Simulation summary

Task: estimate the r2SCAN meta-GGA result for the (101) surface of SrAlAs (Pnma).
Answer: r2SCAN energy change on adsorption of N₂ without dissociation -0.22 eV

Q: What does r2SCAN meta-GGA give for the (101) surface of Ca4In2N (I41/amd)?
A: The r2SCAN energy change on adsorption of N₂ without dissociation is -0.54 eV.

Q: What does r2SCAN meta-GGA give for Mo₂In (01-11) (P-3m1)?
A: The r2SCAN energy change on adsorption of N₂ without dissociation is -0.82 eV.

Task: estimate the r2SCAN meta-GGA result for Ra₃Ga₅ (0001) (P6₃/mmc).
Answer: r2SCAN energy change on adsorption of N₂ without dissociation -0.52 eV

Task: estimate the r2SCAN meta-GGA result for Hf₄MnZn₃ (0 0 1) (P4/mmm).
Answer: r2SCAN energy change on adsorption of N₂ without dissociation -3.19 eV

Task: estimate the r2SCAN meta-GGA result for Y₅Ge₄ (0 0 1) (Cmce).
Answer: r2SCAN energy change on adsorption of N₂ without dissociation -2.01 eV

Task: estimate the r2SCAN meta-GGA result for TmPtGa (1 0 1) (Pnma).
Answer: r2SCAN energy change on adsorption of N₂ without dissociation -0.46 eV

Task: estimate the r2SCAN meta-GGA result for SrMgSn (1 0 1) (Pnma).
Answer: r2SCAN energy change on adsorption of N₂ without dissociation -0.28 eV

Q: What does r2SCAN meta-GGA give for the (001) surface of Cr3MnAl2 (P4mm)?
A: The r2SCAN energy change on adsorption of N₂ without dissociation is -0.67 eV.

Q: What does r2SCAN meta-GGA give for α-La₂S₃ (1 0 0)?
A: The r2SCAN energy change on adsorption of N₂ without dissociation is -0.22 eV.

Task: estimate the r2SCAN meta-GGA result for Ba₃Al₂Si₂ (0 0 1) (Immm).
Answer: r2SCAN energy change on adsorption of N₂ without dissociation -0.32 eV

Task: estimate the r2SCAN meta-GGA result for the (111) surface of L12 FeNi3 (Pm-3m).
Answer: r2SCAN energy change on adsorption of N₂ without dissociation -0.23 eV

Task: estimate the r2SCAN meta-GGA result for SrMg₁₁Pt (1 1 0) (C2/m).
Answer: r2SCAN energy change on adsorption of N₂ without dissociation -0.77 eV

Q: What does r2SCAN meta-GGA give for Fe₄Pt (1 0 0) (I4/m)?
A: The r2SCAN energy change on adsorption of N₂ without dissociation is -0.53 eV.

Task: estimate the r2SCAN meta-GGA result for Eu₂In₃Al (0001) (P3m1).
Answer: r2SCAN energy change on adsorption of N₂ without dissociation -0.72 eV

Q: What does r2SCAN meta-GGA give for the (100) surface of Sr3InO (Pm-3m)?
A: The r2SCAN energy change on adsorption of N₂ without dissociation is -1.02 eV.